crystal  space group  case  method  mean distance to the nearest neighbour [Å]  shortest distance from N to its first shell of neighbours [Å]  longest distance from N to its first shell of neighbours [Å]
TiMoN2  P-6m2, hexagonal  +1.5% uniaxial strain along [0001], other dimensions held  GGA-PBE  2.167  2.143  2.207